Relaxed structures from a DFT study of Bi on P's site at the In core of the 90° Shockley partial in InP (F-43m)

They can include metastable forms and reference structures, such as a clean host or a free molecule. Learned potentials proposed many of the starting structures, and made any amorphous part.

The host after the guest has left (288 In and 288 P atoms), relaxed in r2SCAN:
576
Lattice="20.4103 -20.5032 0.021 22.9027 20.5032 -0.0398 0 0 16.707" pbc="T T T"
P 21.205 -17.516 0.029
In 23.602 -16.648 0.041
P 16.275 -14.095 0.02
P 23.499 -14.089 0.019
In 18.696 -13.239 0.02
In 25.88 -13.184 0.007
P 11.416 -10.66 0.035
P 18.674 -10.679 0.007
In 21.088 -9.821 0.004
In 30.703 -6.426 0.015
In 9.044 -6.212 0.039
P 30.783 -3.858 0.002
P 37.696 -3.93 0.002
In 3.978 -2.962 0.036
In 1.091 0.433 0.029
P 36.868 2.937 0.002
P 7.862 3.086 0.033
In 39.284 3.85 -0.013
P 17.396 6.376 -0.016
P 24.599 6.44 -0.012
P 31.876 6.372 0.045
In 19.79 7.249 -0.018
In 27.022 7.301 0
In 34.301 7.26 0.004
P 12.649 9.796 -0.021
P 19.828 9.807 -0.003
P 27.08 9.868 -0.001
In 15.042 10.627 0.023
In 22.224 10.686 -0.01
In 29.503 10.756 0.017
P 22.186 13.246 -0.011
P 29.522 13.336 0.003
In 17.395 14.025 -0.005
In 24.593 14.11 -0.01
P 24.467 16.667 -0.02
In 19.642 17.494 -0.022
P 9.076 -3.606 0.065
P 3.508 -0.433 0.111
In 31.857 3.792 0.116
P 15.009 13.175 0.082
In 33.186 -3.086 0.287
In 8.337 0.573 0.431
P 33.93 -0.614 0.907
In 10.921 0.562 1.638
P 36 -0.627 1.753
P 12.811 -3.793 2.014
In 15.287 -2.97 2.047
P 30.047 -0.489 2
P 15.71 -0.439 1.993
P 22.935 -0.423 2.04
In 18.137 0.415 2.034
In 25.376 0.456 1.979
P 18.452 2.964 2.05
P 11.357 3.076 2.027
In 13.743 3.863 2.026
In 9.042 7.307 2.04
P 17.612 -17.51 2.107
In 20.022 -16.647 2.118
P 19.906 -14.094 2.107
P 27.052 -14.01 2.1
In 15.027 -13.272 2.11
In 22.311 -13.236 2.108
P 15.038 -10.695 2.103
P 22.283 -10.679 2.091
P 29.439 -10.656 2.077
In 31.855 -9.895 2.08
In 17.465 -9.83 2.098
In 24.68 -9.811 2.091
In 10.211 -9.746 2.123
P 31.846 -7.356 2.085
P 17.525 -7.264 2.089
P 24.721 -7.256 2.077
P 10.24 -7.157 2.123
In 12.698 -6.351 2.058
In 19.949 -6.406 2.081
In 27.12 -6.411 2.077
P 27.229 -3.853 2.064
P 5.251 -3.798 2.123
P 20.105 -3.845 2.073
In 36.516 -3.141 2.105
In 22.526 -2.965 2.062
In 29.625 -3.032 2.087
In 40.839 0.446 2.061
P 4.35 2.994 2.117
P 25.694 3.004 2.051
In 35.537 3.724 2.089
In 20.856 3.846 2.054
In 28.15 3.838 2.067
In 6.698 3.955 2.095
P 35.501 6.321 2.079
P 13.819 6.415 2.055
P 20.982 6.403 2.071
P 28.235 6.406 2.081
In 16.216 7.235 2.071
In 23.385 7.282 2.075
In 30.668 7.257 2.135
P 16.236 9.785 2.102
P 23.434 9.842 2.08
P 30.704 9.84 2.104
In 18.626 10.649 2.085
In 25.846 10.709 2.083
P 18.585 13.205 2.092
P 25.825 13.27 2.079
In 20.971 14.083 2.079
In 28.242 14.149 2.085
P 20.84 16.64 2.067
In 23.228 17.514 2.066
P 22.831 20.059 2.079
In 34.228 -6.541 2.217
In 7.671 -2.852 2.164
In 4.657 0.44 2.219
P 33.024 2.892 2.253
P 34.168 -4.002 2.407
P 7.053 -0.372 2.418
In 32.349 0.423 2.65
P 12.115 -0.386 3.792
In 28.825 0.437 4.032
In 37.081 0.427 4.006
P 23.691 -3.842 4.149
In 26.093 -2.977 4.149
In 11.604 -2.877 4.099
P 26.44 -0.43 4.114
P 39.559 -0.44 4.081
In 14.532 0.419 4.082
In 21.727 0.439 4.13
P 14.886 2.968 4.108
P 22.053 2.988 4.137
In 17.281 3.823 4.14
In 39.281 3.835 4.149
In 24.476 3.86 4.138
In 10.217 3.968 4.125
P 10.231 6.505 4.129
In 12.641 7.27 4.142
In 19.639 17.523 4.144
P 21.201 -17.517 4.213
In 23.597 -16.65 4.227
P 16.271 -14.11 4.194
P 23.49 -14.096 4.204
In 18.692 -13.251 4.194
In 25.879 -13.223 4.208
P 11.416 -10.672 4.203
P 18.678 -10.691 4.18
P 25.844 -10.675 4.185
In 28.243 -9.855 4.17
In 13.84 -9.787 4.188
In 21.09 -9.831 4.18
P 21.145 -7.272 4.164
P 28.249 -7.315 4.168
P 13.881 -7.21 4.175
In 30.663 -6.587 4.18
In 16.323 -6.373 4.173
In 23.547 -6.398 4.164
In 9.026 -6.227 4.214
P 30.645 -4.063 4.159
P 37.704 -3.907 4.207
P 16.451 -3.808 4.175
P 9.047 -3.622 4.232
In 3.948 -2.98 4.204
In 18.907 -2.972 4.156
P 19.278 -0.428 4.154
In 1.081 0.434 4.212
P 29.345 2.958 4.178
P 36.839 2.97 4.16
P 7.831 3.126 4.185
P 17.387 6.381 4.162
P 24.599 6.423 4.155
P 31.87 6.361 4.247
In 19.784 7.245 4.16
In 34.302 7.244 4.172
In 27.02 7.288 4.165
P 12.638 9.814 4.159
P 19.822 9.801 4.17
P 27.074 9.856 4.169
In 15.046 10.604 4.198
In 22.217 10.677 4.168
In 29.496 10.743 4.185
P 22.177 13.235 4.166
P 29.507 13.322 4.173
In 17.394 14.039 4.186
In 24.58 14.097 4.164
P 24.444 16.65 4.157
P 3.466 -0.452 4.276
In 31.84 3.781 4.335
P 15.027 13.146 4.258
In 32.932 -3.121 4.487
In 8.234 0.596 4.486
P 32.254 -0.63 5.125
In 10.748 0.589 5.697
P 30.174 -0.624 5.942
P 17.54 -7.262 6.245
In 19.96 -6.404 6.248
P 27.195 -3.886 6.249
P 20.116 -3.848 6.229
In 29.588 -3.119 6.232
In 22.533 -2.968 6.236
P 36.124 -0.501 6.154
P 22.92 -0.426 6.211
In 18.049 0.428 6.241
In 40.8 0.428 6.184
In 25.333 0.469 6.219
P 11.391 3.037 6.176
P 18.459 2.971 6.226
P 25.669 3.012 6.237
In 20.866 3.84 6.227
In 13.78 3.859 6.212
In 28.112 3.863 6.238
P 13.817 6.414 6.223
P 20.985 6.4 6.245
In 9.047 7.295 6.232
In 23.389 7.27 6.244
P 20.837 16.653 6.236
In 23.228 17.523 6.245
P 17.586 -17.523 6.283
In 20.004 -16.663 6.3
P 19.894 -14.107 6.288
P 27.066 -14.053 6.302
In 15.069 -13.233 6.284
In 22.301 -13.248 6.293
P 15.057 -10.669 6.27
P 22.275 -10.69 6.273
P 29.442 -10.663 6.261
In 31.853 -9.882 6.275
In 10.214 -9.76 6.292
In 17.481 -9.821 6.265
In 24.671 -9.82 6.272
P 24.71 -7.267 6.257
P 31.847 -7.339 6.29
P 10.229 -7.173 6.295
In 27.11 -6.439 6.258
In 12.67 -6.297 6.263
P 5.198 -3.839 6.289
P 12.733 -3.711 6.263
In 36.511 -3.051 6.281
In 7.605 -2.91 6.31
In 15.236 -2.911 6.266
P 15.571 -0.364 6.292
P 4.359 2.989 6.297
In 35.628 3.846 6.29
In 6.73 3.899 6.307
P 28.221 6.423 6.261
P 35.548 6.407 6.264
In 16.215 7.24 6.256
In 30.653 7.275 6.312
P 16.236 9.79 6.287
P 23.428 9.83 6.254
P 30.696 9.847 6.279
In 18.629 10.646 6.259
In 25.839 10.688 6.257
P 18.594 13.198 6.265
P 25.802 13.247 6.254
In 20.974 14.094 6.252
In 28.216 14.112 6.256
P 22.824 20.069 6.26
In 34.239 -6.532 6.361
In 4.585 0.431 6.373
P 33.208 2.943 6.436
P 34.193 -3.986 6.484
P 6.946 -0.435 6.461
In 33.841 0.466 6.828
P 10.54 -0.448 8.056
P 26.634 -0.418 8.23
In 29.121 0.447 8.18
In 37.355 0.404 8.193
In 28.27 -9.808 8.347
P 21.146 -7.264 8.339
P 28.302 -7.254 8.349
P 13.897 -7.23 8.323
In 16.338 -6.398 8.329
In 23.55 -6.387 8.342
P 16.489 -3.844 8.3
P 23.704 -3.827 8.324
In 18.931 -2.982 8.315
In 11.274 -2.909 8.268
In 26.107 -2.947 8.328
P 39.741 -0.455 8.322
P 19.337 -0.445 8.267
In 21.744 0.447 8.286
P 22.055 2.995 8.32
P 29.379 2.988 8.305
P 14.987 3.109 8.308
In 39.284 3.844 8.346
In 10.276 3.905 8.283
In 17.361 3.903 8.32
In 24.472 3.873 8.326
P 17.433 6.445 8.342
P 24.589 6.428 8.34
P 10.241 6.452 8.305
In 12.645 7.252 8.315
In 19.823 7.286 8.337
P 12.645 9.794 8.331
In 22.235 10.7 8.343
P 22.187 13.257 8.344
In 24.592 14.113 8.344
P 24.462 16.669 8.336
In 19.646 17.493 8.337
P 21.21 -17.521 8.388
In 23.607 -16.656 8.405
P 16.276 -14.103 8.375
P 23.502 -14.096 8.382
In 18.695 -13.246 8.376
In 25.887 -13.202 8.379
P 11.413 -10.661 8.387
P 18.678 -10.687 8.356
P 25.869 -10.649 8.36
In 13.842 -9.8 8.356
In 21.089 -9.824 8.358
In 8.952 -6.359 8.39
In 30.705 -6.431 8.368
P 30.783 -3.862 8.356
P 37.699 -3.93 8.358
P 8.853 -3.805 8.405
In 3.971 -2.966 8.392
In 1.107 0.428 8.413
P 36.865 2.936 8.36
P 7.92 2.986 8.367
P 31.874 6.369 8.398
In 27.01 7.275 8.353
In 34.299 7.258 8.356
P 19.84 9.836 8.351
P 27.05 9.835 8.352
In 15.04 10.625 8.376
In 29.47 10.695 8.371
P 15.009 13.175 8.436
P 29.441 13.256 8.354
In 17.395 14.025 8.35
P 3.534 -0.432 8.516
In 8.173 0.413 8.51
In 14.518 0.594 8.465
In 31.856 3.79 8.468
In 33.186 -3.089 8.641
P 33.924 -0.616 9.262
In 12.054 0.613 9.783
P 35.994 -0.63 10.111
P 12.769 -3.722 10.273
In 25.391 0.459 10.316
P 27.079 -14.071 10.45
P 15.04 -10.702 10.441
P 22.282 -10.68 10.446
P 29.442 -10.671 10.428
In 31.855 -9.898 10.434
In 17.466 -9.838 10.441
In 24.678 -9.807 10.443
P 31.845 -7.359 10.44
P 17.533 -7.274 10.419
P 24.72 -7.251 10.431
In 19.953 -6.408 10.423
In 27.118 -6.406 10.43
In 12.682 -6.3 10.382
P 20.118 -3.848 10.403
P 27.227 -3.848 10.418
In 22.534 -2.959 10.406
In 29.624 -3.031 10.44
In 15.293 -2.935 10.369
P 30.04 -0.487 10.352
P 15.915 -0.446 10.355
P 22.956 -0.419 10.357
In 18.282 0.426 10.4
In 40.861 0.446 10.431
P 11.416 3.048 10.367
P 18.495 2.984 10.408
P 25.698 3.007 10.403
In 35.532 3.725 10.444
In 28.153 3.838 10.421
In 6.76 3.879 10.443
In 13.78 3.943 10.381
In 20.887 3.86 10.416
P 35.497 6.322 10.434
P 21 6.417 10.426
P 28.235 6.405 10.436
P 13.835 6.477 10.421
In 9.053 7.289 10.387
In 16.239 7.265 10.432
In 23.399 7.291 10.431
P 23.438 9.85 10.435
In 18.637 10.666 10.443
In 25.849 10.712 10.441
P 18.593 13.219 10.449
P 25.822 13.274 10.437
In 20.98 14.092 10.438
In 28.239 14.146 10.449
P 20.852 16.649 10.426
In 23.243 17.519 10.431
P 17.62 -17.511 10.464
In 20.032 -16.651 10.478
P 19.907 -14.097 10.464
In 15.024 -13.277 10.459
In 22.311 -13.239 10.466
In 10.215 -9.752 10.483
P 10.237 -7.166 10.474
P 5.24 -3.798 10.489
In 36.515 -3.142 10.46
In 7.665 -2.894 10.543
P 4.391 2.977 10.466
In 30.67 7.253 10.492
P 16.246 9.811 10.46
P 30.704 9.834 10.46
P 22.863 20.065 10.469
In 34.227 -6.543 10.572
In 4.82 0.435 10.573
P 33.02 2.892 10.608
P 34.167 -4.004 10.762
P 7.289 -0.357 10.768
In 32.342 0.423 11.003
P 12.329 -0.392 12.159
In 11.672 -2.862 12.43
P 39.557 -0.44 12.433
In 14.738 0.387 12.433
In 28.82 0.439 12.387
In 37.079 0.429 12.358
P 16.27 -14.108 12.544
In 18.69 -13.248 12.545
In 25.888 -13.231 12.536
P 18.675 -10.689 12.531
P 25.847 -10.68 12.527
In 28.244 -9.855 12.516
In 13.841 -9.794 12.52
In 21.087 -9.827 12.53
P 21.141 -7.267 12.515
P 28.247 -7.314 12.519
P 13.888 -7.221 12.476
In 30.662 -6.586 12.533
In 16.334 -6.398 12.502
In 23.543 -6.39 12.515
P 30.642 -4.062 12.513
P 16.484 -3.842 12.465
P 23.687 -3.833 12.501
In 18.933 -2.98 12.487
In 26.09 -2.971 12.503
P 19.423 -0.451 12.493
P 26.432 -0.423 12.468
In 21.83 0.446 12.482
P 14.908 2.967 12.455
P 22.079 3 12.5
P 29.344 2.959 12.535
P 36.839 2.972 12.513
In 17.294 3.829 12.487
In 39.282 3.836 12.5
In 10.253 3.944 12.468
In 24.495 3.873 12.496
P 17.404 6.389 12.517
P 24.611 6.435 12.514
P 10.246 6.487 12.473
In 34.301 7.245 12.53
In 12.644 7.288 12.509
In 19.798 7.255 12.513
In 27.03 7.3 12.521
P 12.638 9.828 12.52
P 19.833 9.812 12.525
P 27.083 9.869 12.525
In 22.228 10.689 12.525
In 29.505 10.757 12.539
P 22.192 13.248 12.525
P 29.525 13.339 12.53
In 17.396 14.042 12.542
In 24.597 14.113 12.528
P 24.472 16.669 12.522
In 19.642 17.526 12.5
P 21.228 -17.52 12.565
In 23.627 -16.66 12.575
P 23.501 -14.104 12.552
P 11.416 -10.671 12.564
In 9.048 -6.209 12.569
P 37.706 -3.904 12.562
P 9.094 -3.603 12.596
In 3.981 -2.966 12.583
P 3.615 -0.421 12.649
In 1.188 0.436 12.57
P 7.884 3.07 12.559
P 31.869 6.363 12.606
In 15.049 10.611 12.558
P 15.029 13.151 12.615
In 31.838 3.782 12.691
In 32.928 -3.12 12.84
In 8.433 0.573 12.956
P 32.248 -0.629 13.479
In 11.014 0.581 14.118
P 30.168 -0.623 14.297
P 12.835 -3.797 14.538
P 15.828 -0.464 14.55
P 36.117 -0.501 14.502
In 40.815 0.434 14.518
In 13.774 3.864 14.542
P 17.593 -17.518 14.632
In 20.012 -16.659 14.643
P 19.895 -14.102 14.637
P 27.069 -14.032 14.636
In 15.068 -13.229 14.634
In 22.303 -13.245 14.636
P 15.055 -10.665 14.614
P 22.273 -10.686 14.622
P 29.444 -10.657 14.607
In 31.853 -9.873 14.635
In 17.48 -9.82 14.618
In 24.669 -9.817 14.613
P 17.536 -7.261 14.596
P 24.705 -7.263 14.606
P 31.846 -7.332 14.646
In 12.708 -6.354 14.586
In 19.957 -6.403 14.602
In 27.106 -6.437 14.61
P 27.189 -3.883 14.603
P 20.114 -3.847 14.584
In 29.583 -3.118 14.586
In 15.314 -2.982 14.57
In 22.533 -2.965 14.593
In 36.509 -3.049 14.633
P 22.942 -0.424 14.599
In 18.23 0.42 14.563
In 25.349 0.474 14.591
P 18.472 2.973 14.578
P 25.678 3.018 14.598
P 11.384 3.091 14.559
In 35.628 3.847 14.642
In 6.735 3.925 14.639
In 20.875 3.851 14.585
In 28.118 3.872 14.596
P 13.829 6.417 14.58
P 20.994 6.409 14.601
P 28.227 6.432 14.618
P 35.549 6.408 14.618
In 16.223 7.241 14.607
In 9.053 7.302 14.566
In 23.398 7.284 14.601
P 16.242 9.791 14.643
P 23.443 9.844 14.61
P 30.702 9.863 14.635
In 18.634 10.646 14.614
In 25.856 10.712 14.614
P 18.598 13.199 14.62
P 25.837 13.275 14.613
In 20.978 14.096 14.608
In 28.256 14.156 14.62
P 20.842 16.655 14.59
In 23.232 17.526 14.601
P 22.843 20.073 14.576
In 10.216 -9.744 14.654
P 10.248 -7.153 14.653
In 34.238 -6.528 14.716
P 5.276 -3.789 14.661
In 7.7 -2.842 14.703
P 4.379 2.988 14.653
In 30.657 7.287 14.669
P 34.191 -3.983 14.837
In 4.75 0.44 14.78
P 33.207 2.945 14.79
P 7.165 -0.348 14.99
In 33.837 0.468 15.18
P 12.153 -0.362 16.295
In 29.122 0.446 16.54
In 37.355 0.405 16.534
In 11.636 -2.857 16.618
P 26.635 -0.42 16.603
In 14.576 0.419 16.57
P 14.886 2.971 16.643
P 25.865 -10.635 16.704
In 13.85 -9.811 16.713
In 28.27 -9.806 16.695
P 21.14 -7.26 16.698
P 28.301 -7.251 16.699
P 13.905 -7.246 16.683
In 16.343 -6.406 16.692
In 23.547 -6.39 16.698
P 16.496 -3.852 16.674
P 23.697 -3.829 16.685
In 18.936 -2.99 16.678
In 26.102 -2.949 16.685
P 19.342 -0.451 16.676
P 39.741 -0.453 16.652
In 21.749 0.446 16.673
P 22.056 2.996 16.678
P 29.381 2.988 16.662
In 17.284 3.817 16.666
In 24.475 3.883 16.684
In 10.226 3.968 16.656
P 10.237 6.502 16.657
In 12.651 7.254 16.67
